First-principles data

Within harmonic transition-state theory on optB88-vdW//rev-vdW-DF2, the reaction Co(tmeda)Cl2* → Co(CH3N(CH2)CH2CH2N(CH3)CH3)Cl2* + H* on Co/Si-terminated CoSi(100) precovered with 5.1 CH3 per nm² (1.56 nm² cell, tmeda: tetramethylethylenediamine) (remark: the same calculation in rev-vdW-DF2 missed its lab check on clean surfaces' barriers; the barrier may be too low, as DFT didn't follow the whole path; may be too fast, as any rise to the separated fragments isn't counted) is found to have a base-10 logarithm of the forward reaction rate constant in s⁻¹ at 200 °C of -3.6, a base-10 logarithm of the forward reaction rate constant in s⁻¹ at 300 °C of -0.6, a base-10 logarithm of the forward reaction rate constant in s⁻¹ at 400 °C of 1.5 and a log10 of the reactive sticking coefficient at 300 °C, neglecting site blocking by the layer of -1.7.
the reaction SiHCl3* → SiHCl2* + Cl* on Si-terminated CoSi2(111) precovered with 2.7 Me-amd per nm² (1.49 nm² cell, Me-amd: N,N'-dimethylacetamidinate) was studied in harmonic transition-state theory on r2SCAN+rVV10//rev-vdW-DF2 (remark: the same calculation in rev-vdW-DF2 missed its lab check on clean surfaces' barriers; the layer has a lower arrangement that the search missed; the barrier may be too low, as DFT didn't follow the whole path), where its base-10 logarithm of the forward reaction rate constant in s⁻¹ at 200 °C equals 3.0, its base-10 logarithm of the forward reaction rate constant in s⁻¹ at 300 °C equals 4.9, its base-10 logarithm of the forward reaction rate constant in s⁻¹ at 400 °C equals 6.2 and its log10 of the reactive sticking coefficient at 300 °C, neglecting site blocking by the layer equals -7.8.
the reaction NiCp(NO)* → Ni(NO)* + (Cp)* on Al/Ni-terminated NiAl(110) precovered with 10.7 H per nm² (0.94 nm² cell) was studied in harmonic transition-state theory on optB88-vdW//rev-vdW-DF2 (remark: the same calculation in rev-vdW-DF2 missed its lab check on clean surfaces' barriers; the layer rearranges into a higher form than its reference, and a lower one may exist; the barrier may be too high, as the path starts above the reactants' lowest state; the saddle has no imaginary mode on a rigid slab; may be too fast, as any rise to the separated fragments isn't counted), where its base-10 logarithm of the forward reaction rate constant in s⁻¹ at 200 °C equals -21.1, its base-10 logarithm of the forward reaction rate constant in s⁻¹ at 300 °C equals -15.2 and its base-10 logarithm of the forward reaction rate constant in s⁻¹ at 400 °C equals -11.0.
the reaction Ru(cymene)(chd)* → Ru(cymene)* + chd* on Ru(0001) precovered with 5.7 CO per nm² (1.59 nm² cell, chd: 1,3-cyclohexadiene, cymene: p-cymene) was studied in harmonic transition-state theory on RPBE//rev-vdW-DF2 (remark: the barrier may be too high, as the path starts above the reactants' lowest state; the path may rise further; only an estimate, as no saddle converged; may be too fast, as any rise to the separated fragments isn't counted; the reactant is unbound in this method, so this means little), where its base-10 logarithm of the forward reaction rate constant in s⁻¹ at 200 °C equals -5.8, its base-10 logarithm of the forward reaction rate constant in s⁻¹ at 300 °C equals -2.4 and its base-10 logarithm of the forward reaction rate constant in s⁻¹ at 400 °C equals 0.0.
Within harmonic transition-state theory on optB88-vdW//rev-vdW-DF2, the reaction CH3CH2OH* → CH2CH2OH* + H* on Rh(111) precovered with 1.9 (EtCp) per nm² (1.57 nm² cell) (remark: the same calculation in rev-vdW-DF2 missed its lab check on clean surfaces' barriers) is found to have a base-10 logarithm of the forward reaction rate constant in s⁻¹ at 200 °C of 4.0, a base-10 logarithm of the forward reaction rate constant in s⁻¹ at 300 °C of 5.3, a base-10 logarithm of the forward reaction rate constant in s⁻¹ at 400 °C of 6.3 and a log10 kb (s⁻¹ per site, unit coverages) at 300 °C of 6.6.
Within harmonic transition-state theory on rev-vdW-DF2, the CH₃CH₂C* → CH₃CHC* + H* step on the (001) face of Al/Cu-terminated η2-CuAl, indexed with b < c < a (remark: this method missed its lab check on barriers) is found to have a base-10 logarithm of the forward reaction rate constant in s⁻¹ at 200 °C of 2.3, a base-10 logarithm of the forward reaction rate constant in s⁻¹ at 300 °C of 4.2, a base-10 logarithm of the forward reaction rate constant in s⁻¹ at 400 °C of 5.5 and a log10 kb (s⁻¹ per site, unit coverages) at 300 °C of 5.8.
the decomposition of adsorbed Mo(cyclo[CCHCHCHCH]) to an adsorbed molybdenum atom and adsorbed cyclo[CCHCHCHCH] on the silicon-terminated (110) surface of Mo₅Si₃ was studied in harmonic transition-state theory on rev-vdW-DF2 (remark: this method missed its lab check on barriers; a much lower path may exist; DFT didn't follow the whole path), where its base-10 logarithm of the forward reaction rate constant in s⁻¹ at 200 °C equals -15.1, its base-10 logarithm of the forward reaction rate constant in s⁻¹ at 300 °C equals -10.2, its base-10 logarithm of the forward reaction rate constant in s⁻¹ at 400 °C equals -6.8 and its log10 kb (s⁻¹ per site, unit coverages) at 300 °C equals 4.3.
Within harmonic transition-state theory on optB88-vdW//rev-vdW-DF2, the Ti(CH₃)₂* + H* → Ti(CH₃)* + CH₄* reaction on the (131) facet of C54-phase TiSi₂ (Si/Ti-terminated, a < b < c) (remark: the same calculation in rev-vdW-DF2 missed its lab check on barriers; the saddle is only one stage's, and another may be higher; DFT didn't follow the whole path) is found to have a log10 of the forward reaction rate per site in s⁻¹ at unit coverages and 200 °C of -1.7, a log10 of the forward reaction rate per site in s⁻¹ at unit coverages and 300 °C of 0.9, a log10 of the forward reaction rate per site in s⁻¹ at unit coverages and 400 °C of 2.8 and a log10 kb (s⁻¹ per site, unit coverages) at 300 °C of 5.8.
Within harmonic transition-state theory on r2SCAN+rVV10//rev-vdW-DF2, the decomposition of Al(CH₃)₃* to Al(CH₃)₂* + CH₃* on F-covered Al/Ir-terminated IrAl(110) at 9.8 F/nm² (1.02 nm² cell) (remark: the same calculation in rev-vdW-DF2 missed its lab check on clean surfaces' barriers; the surface itself rearranges; the layer rearranges into a higher form than its reference, and a lower one may exist; an adsorbed state may be short-lived; it may split as it lands; the layer has a lower arrangement that the search missed; the search may have missed a lower arrangement of the layer; may include a further rebuilding of the surface; an earlier saddle may be higher) is found to have a base-10 logarithm of the forward reaction rate constant in s⁻¹ at 200 °C of 11.0, a base-10 logarithm of the forward reaction rate constant in s⁻¹ at 300 °C of 11.3 and a base-10 logarithm of the forward reaction rate constant in s⁻¹ at 400 °C of 11.5.
Within harmonic transition-state theory on rev-vdW-DF2, the dissociation of adsorbed IrF₆ into adsorbed IrF₅ and F on O-precovered Ir(111) (7.8 O atoms per nm²) (1.03 nm² cell) (remark: this method missed its lab check on clean surfaces' barriers; may be too fast, as any rise to the separated fragments isn't counted) is found to have a base-10 logarithm of the forward reaction rate constant in s⁻¹ at 200 °C of 0.9, a base-10 logarithm of the forward reaction rate constant in s⁻¹ at 300 °C of 2.9, a base-10 logarithm of the forward reaction rate constant in s⁻¹ at 400 °C of 4.2 and a log10 of the reactive sticking coefficient at 300 °C, neglecting site blocking by the layer of -0.4.
Within harmonic transition-state theory on r2SCAN+rVV10//rev-vdW-DF2, the reaction AlH3(N(CH3)3)* → AlH3* + N(CH3)3* on Al-terminated γ-TiAl(110) precovered with 7.3 Br per nm² (1.37 nm² cell) (remark: the same calculation in rev-vdW-DF2 missed its lab check on clean surfaces' barriers; the surface itself rearranges; the layer rearranges into a lower form than its reference; an adsorbed state may be short-lived; it may split as it lands; the layer has a lower arrangement that the search missed; the barrier may be too high, as the path starts above the reactants' lowest state; the saddle has no imaginary mode on a rigid slab; counts from the reactant's rearranged layer; the top may be too high, as its layer is in a higher form than the reactant's; may include a further rebuilding of the surface; the slab's lower magnetic state isn't used; may be too fast, as any rise to the separated fragments isn't counted) is found to have a base-10 logarithm of the forward reaction rate constant in s⁻¹ at 200 °C of 0.3, a base-10 logarithm of the forward reaction rate constant in s⁻¹ at 300 °C of 2.6 and a base-10 logarithm of the forward reaction rate constant in s⁻¹ at 400 °C of 4.1.
the reaction CH* → C* + H* on Ni-terminated δ-Ni2Si(100) (axes b < a < c) precovered with 13.4 Si per nm² (1.05 nm² cell) was studied in harmonic transition-state theory on optB88-vdW//rev-vdW-DF2 (remark: the same calculation in rev-vdW-DF2 missed its lab check on clean surfaces' barriers), where its base-10 logarithm of the forward reaction rate constant in s⁻¹ at 200 °C equals -6.0, its base-10 logarithm of the forward reaction rate constant in s⁻¹ at 300 °C equals -2.6 and its base-10 logarithm of the forward reaction rate constant in s⁻¹ at 400 °C equals -0.2.
Within harmonic transition-state theory on r2SCAN+rVV10//rev-vdW-DF2, the reaction Cu(Me-amd)* → Cu(CH3NC(CH3)NCH2)* + H* on Al-terminated θ-CuAl2(001) precovered with 6.8 CH3 per nm² (1.46 nm² cell, Me-amd: N,N'-dimethylacetamidinate) (remark: the same calculation in rev-vdW-DF2 missed its lab check on clean surfaces' barriers; the surface itself rearranges; the layer rearranges into a higher form than its reference, and a lower one may exist; may be too fast, as any rise to the separated fragments isn't counted) is found to have a base-10 logarithm of the forward reaction rate constant in s⁻¹ at 200 °C of -5.9, a base-10 logarithm of the forward reaction rate constant in s⁻¹ at 300 °C of -2.6, a base-10 logarithm of the forward reaction rate constant in s⁻¹ at 400 °C of -0.2 and a log10 of the reactive sticking coefficient at 300 °C, neglecting site blocking by the layer of 0.0.
Within harmonic transition-state theory on optB88-vdW//rev-vdW-DF2, the reaction Hf(CH3O)(MeCp)2(CH3)* + H* → Hf(MeCp)2(CH3)* + CH3OH* on Si-terminated HfSi(210) (axes b < c < a) (remark: the same calculation in rev-vdW-DF2 missed its lab check on barriers) is found to have a log10 of the forward reaction rate per site in s⁻¹ at unit coverages and 200 °C of -5.6, a log10 of the forward reaction rate per site in s⁻¹ at unit coverages and 300 °C of -2.3, a log10 of the forward reaction rate per site in s⁻¹ at unit coverages and 400 °C of 0.0 and a log10 kb (s⁻¹ per site, unit coverages) at 300 °C of 2.1.
Within harmonic transition-state theory on optB88-vdW//rev-vdW-DF2, the reaction Al(CH3)2ClI* + ZrI3* → Zr(CH3)I3* + Al(CH3)ClI* on Al-terminated D023-ZrAl3(110) (remark: the same calculation in rev-vdW-DF2 missed its lab check on barriers; the barrier may be too low, as DFT didn't follow the whole path) is found to have a log10 of the forward reaction rate per site in s⁻¹ at unit coverages and 200 °C of 2.1, a log10 of the forward reaction rate per site in s⁻¹ at unit coverages and 300 °C of 3.8, a log10 of the forward reaction rate per site in s⁻¹ at unit coverages and 400 °C of 5.0 and a log10 kb (s⁻¹ per site, unit coverages) at 300 °C of -0.3.
the reaction AlH2(iPr-amd)* → AlH2* + iPr-amd* on Co(0001) (iPr-amd: N,N'-diisopropylacetamidinate) was studied in harmonic transition-state theory on rev-vdW-DF2 (remark: this method missed its lab check on barriers; only an estimate, as no saddle converged; a reactant or product has no intact minimum; further bonds break past the saddle), where its base-10 logarithm of the forward reaction rate constant in s⁻¹ at 200 °C equals -1.0, its base-10 logarithm of the forward reaction rate constant in s⁻¹ at 300 °C equals 1.2, its base-10 logarithm of the forward reaction rate constant in s⁻¹ at 400 °C equals 2.8 and its log₁₀ of the surface reaction probability per collision from the gas phase at 300 °C equals -0.2.
Within harmonic transition-state theory on RPBE//rev-vdW-DF2, the elementary step AlH(CH₃)₂* ⟶ AlH(CH₃)* + CH₃* on Al₃Ta(110) (Al termination) precovered with 3.6 N(CH₃)₂/nm² (1.4 nm² cell) (remark: the layer rearranges into a higher form than its reference, and a lower one may exist; only an estimate, as no saddle converged; the reactant is unbound in this method, so this means little) is found to have a base-10 logarithm of the forward reaction rate constant in s⁻¹ at 200 °C of 12.5, a base-10 logarithm of the forward reaction rate constant in s⁻¹ at 300 °C of 12.6 and a base-10 logarithm of the forward reaction rate constant in s⁻¹ at 400 °C of 12.7.
the reaction Ti(N(CH3)2)3Cp(NH)* → Ti(HN(CH3)2)(N(CH3)2)2CpN* on N/Ti-terminated TiN(100) was studied in harmonic transition-state theory on optB88-vdW//rev-vdW-DF2 (remark: the same calculation in rev-vdW-DF2 missed its lab check on barriers; only an estimate, as no saddle converged; further bonds break past the saddle), where its base-10 logarithm of the forward reaction rate constant in s⁻¹ at 200 °C equals 3.1, its base-10 logarithm of the forward reaction rate constant in s⁻¹ at 300 °C equals 5.0, its base-10 logarithm of the forward reaction rate constant in s⁻¹ at 400 °C equals 6.3 and its base-10 logarithm of the reverse reaction rate constant in s⁻¹ at 300 °C equals 3.2.
Within harmonic transition-state theory on RPBE//rev-vdW-DF2, the Hf(NH₃)I₂* fragmentation step giving HfI₂* + NH₃* on a HfN(100) slab with an Hf/N mixed termination is found to have a base-10 logarithm of the forward reaction rate constant in s⁻¹ at 200 °C of 5.5, a base-10 logarithm of the forward reaction rate constant in s⁻¹ at 300 °C of 6.9, a base-10 logarithm of the forward reaction rate constant in s⁻¹ at 400 °C of 7.8 and a log10 kb (s⁻¹ per site, unit coverages) at 300 °C of 6.2.
the reaction PtF* → Pt* + F* on Pt(111) was studied in harmonic transition-state theory on RPBE//rev-vdW-DF2, where its base-10 logarithm of the forward reaction rate constant in s⁻¹ at 200 °C equals -1.8, its base-10 logarithm of the forward reaction rate constant in s⁻¹ at 300 °C equals 0.7, its base-10 logarithm of the forward reaction rate constant in s⁻¹ at 400 °C equals 2.4 and its log10 kb (s⁻¹ per site, unit coverages) at 300 °C equals 10.3.
Within harmonic transition-state theory on RPBE//rev-vdW-DF2, the reaction Ru(CO)4* → Ru(CO)3* + CO* on Ru/Si-terminated CsCl-type RuSi(110) precovered with 4.1 I per nm² (0.97 nm² cell) (remark: the saddle has no imaginary mode on a rigid slab; the saddle is mainly another motion than the bond's breaking; may be too fast, as any rise to the separated fragments isn't counted) is found to have a base-10 logarithm of the forward reaction rate constant in s⁻¹ at 200 °C of 9.7, a base-10 logarithm of the forward reaction rate constant in s⁻¹ at 300 °C of 10.2, a base-10 logarithm of the forward reaction rate constant in s⁻¹ at 400 °C of 10.5 and a log10 of the reactive sticking coefficient at 300 °C, neglecting site blocking by the layer of -9.0.
Within harmonic transition-state theory on r2SCAN+rVV10//rev-vdW-DF2, the reaction MoH2Cp2* → MoH2(Cp)* + (Cp)* on Mo(110) (remark: the same calculation in rev-vdW-DF2 missed its lab check on barriers; an adsorbate's ring lies on the surface, and has nearly left its metal; it probably has a faster way to split) is found to have a base-10 logarithm of the forward reaction rate constant in s⁻¹ at 200 °C of 10.0, a base-10 logarithm of the forward reaction rate constant in s⁻¹ at 300 °C of 10.6 and a base-10 logarithm of the forward reaction rate constant in s⁻¹ at 400 °C of 11.0.
bond scission in MoN(PF₃)* to give MoN* and PF₃* on a β-Mo₂N(001) slab terminated by Mo and N atoms was studied in harmonic transition-state theory on rev-vdW-DF2 (remark: this method missed its lab check on barriers; a ligand is bound by another atom than usual; no saddle was found on the path), where its base-10 logarithm of the forward reaction rate constant in s⁻¹ at 200 °C equals 9.1, its base-10 logarithm of the forward reaction rate constant in s⁻¹ at 300 °C equals 10.0 and its base-10 logarithm of the forward reaction rate constant in s⁻¹ at 400 °C equals 10.6.
Within harmonic transition-state theory on r2SCAN+rVV10//rev-vdW-DF2, SiCl₂* dissociation into SiCl* and Cl* on Si-terminated Mo₃Si(110) with 14.8 preadsorbed N atoms per nm² (1.35 nm² cell) (remark: the same calculation in rev-vdW-DF2 missed its lab check on clean surfaces' barriers; the surface itself rearranges; the layer has a lower arrangement that the search missed; may include a further rebuilding of the surface) is found to have a base-10 logarithm of the forward reaction rate constant in s⁻¹ at 200 °C of 4.3, a base-10 logarithm of the forward reaction rate constant in s⁻¹ at 300 °C of 5.7 and a base-10 logarithm of the forward reaction rate constant in s⁻¹ at 400 °C of 6.8.
Within harmonic transition-state theory on rev-vdW-DF2, the reaction Sc(Me-amd)3* → Sc(Me-amd)2* + Me-amd* on Al/Sc-terminated Al3Sc(111) precovered with 10.3 Sc per nm² (2.03 nm² cell, Me-amd: N,N'-dimethylacetamidinate) (remark: this method missed its lab check on clean surfaces' barriers; the surface itself rearranges; the program warned about an electronic state; may be too fast, as any rise to the separated fragments isn't counted) is found to have a base-10 logarithm of the forward reaction rate constant in s⁻¹ at 200 °C of 10.4, a base-10 logarithm of the forward reaction rate constant in s⁻¹ at 300 °C of 10.8, a base-10 logarithm of the forward reaction rate constant in s⁻¹ at 400 °C of 11.2 and a log₁₀ of the surface reaction probability per collision from the gas phase at 300 °C of 0.0.
the reaction Ru(chd)(CO)3* → Ru(chd)(CO)2* + CO* on Al-terminated RuAl(100) precovered with 14.9 Al per nm² (1.61 nm² cell, chd: 1,3-cyclohexadiene) was studied in harmonic transition-state theory on r2SCAN+rVV10//rev-vdW-DF2 (remark: the same calculation in rev-vdW-DF2 missed its lab check on clean surfaces' barriers; the surface itself rearranges; the saddle has no imaginary mode on a rigid slab; the layer is metastable; may be too fast, as any rise to the separated fragments isn't counted), where its base-10 logarithm of the forward reaction rate constant in s⁻¹ at 200 °C equals 13.0, its base-10 logarithm of the forward reaction rate constant in s⁻¹ at 300 °C equals 13.1 and its base-10 logarithm of the forward reaction rate constant in s⁻¹ at 400 °C equals 13.1.
Within harmonic transition-state theory on RPBE//rev-vdW-DF2, the reaction Ni(CH3CH(CH3)NCHCHNC(CH3)CH3)(iPr-dad)* → Ni(iPr-dad)* + CH3CH(CH3)NCHCHNC(CH3)CH3* on Ni/Si-terminated NiSi(010) (axes b < a < c) (iPr-dad: 1,4-diisopropyl-1,4-diazabutadiene) (remark: may include a sideways shift of the top layer, which this method favours) is found to have a base-10 logarithm of the forward reaction rate constant in s⁻¹ at 200 °C of 13.0, a base-10 logarithm of the forward reaction rate constant in s⁻¹ at 300 °C of 13.1 and a base-10 logarithm of the forward reaction rate constant in s⁻¹ at 400 °C of 13.1.
Within harmonic transition-state theory on r2SCAN+rVV10//rev-vdW-DF2, the reaction SiClN(CH3)2* → N(CH3)2* + SiCl* on Si/Ti-terminated Ti5Si3(0001) (remark: the same calculation in rev-vdW-DF2 missed its lab check on barriers; run without spin, with rev-vdW-DF2's change with spin added; the program warned about an electronic state) is found to have a base-10 logarithm of the forward reaction rate constant in s⁻¹ at 200 °C of -0.7, a base-10 logarithm of the forward reaction rate constant in s⁻¹ at 300 °C of 1.9, a base-10 logarithm of the forward reaction rate constant in s⁻¹ at 400 °C of 3.7 and a log10 kb (s⁻¹ per site, unit coverages) at 300 °C of 3.1.
the reaction Si₂Cl₆* → SiCl₂SiCl₃* + Cl* on Si-terminated NiSi₂(111) precovered with 5.2 CH₂CHCH₂ per nm² (1.15 nm² cell) was studied in harmonic transition-state theory on optB88-vdW//rev-vdW-DF2 (remark: the same calculation in rev-vdW-DF2 missed its lab check on clean surfaces' barriers; the surface itself rearranges; the layer has a lower arrangement that the search missed; the search may have missed a lower arrangement of the layer; the barrier may be too low, as DFT didn't follow the whole path; may be too fast, as any rise to the separated fragments isn't counted), where its base-10 logarithm of the forward reaction rate constant in s⁻¹ at 200 °C equals -9.7, its base-10 logarithm of the forward reaction rate constant in s⁻¹ at 300 °C equals -5.8 and its base-10 logarithm of the forward reaction rate constant in s⁻¹ at 400 °C equals -3.0.
CH₃CCHC(CH₂)O(ads) → CH₂C(O)CHC(ads) + CH₃(ads) on Ni₂Al₃(10-11) with Al termination was studied in harmonic transition-state theory on RPBE//rev-vdW-DF2, where its base-10 logarithm of the forward reaction rate constant in s⁻¹ at 200 °C equals 3.3, its base-10 logarithm of the forward reaction rate constant in s⁻¹ at 300 °C equals 5.1, its base-10 logarithm of the forward reaction rate constant in s⁻¹ at 400 °C equals 6.3 and its log10 kb (s⁻¹ per site, unit coverages) at 300 °C equals -4.5.
the elementary step SiH₃CH₃* ⟶ CH₃* + SiH₃* on NbSi₂(10-12) (Si termination) precovered with 7.8 CH₃O/nm² (1.53 nm² cell) was studied in harmonic transition-state theory on optB88-vdW//rev-vdW-DF2 (remark: the same calculation in rev-vdW-DF2 missed its lab check on clean surfaces' barriers; the surface itself rearranges; an adsorbed state may be short-lived; the layer rearranges into a higher form than its reference, and a lower one may exist; only an estimate, as no saddle converged), where its base-10 logarithm of the forward reaction rate constant in s⁻¹ at 200 °C equals -16.4, its base-10 logarithm of the forward reaction rate constant in s⁻¹ at 300 °C equals -11.9 and its base-10 logarithm of the forward reaction rate constant in s⁻¹ at 400 °C equals -8.7.
Within harmonic transition-state theory on RPBE//rev-vdW-DF2, the surface reaction Si₂H₆(a) → 2 SiH₃(a) on Si-terminated TaSi₂ (10-12) precovered with 6.5 I per square nanometre (1.53 nm² cell) (remark: the surface itself rearranges; an adsorbed state may be short-lived; the layer rearranges into a higher form than its reference, and a lower one may exist; the search may have missed a lower arrangement of the layer; no saddle, and the path may rise further; the reactant is unbound in this method, so this means little) is found to have a base-10 logarithm of the forward reaction rate constant in s⁻¹ at 200 °C of -20.4, a base-10 logarithm of the forward reaction rate constant in s⁻¹ at 300 °C of -15.3 and a base-10 logarithm of the forward reaction rate constant in s⁻¹ at 400 °C of -11.7.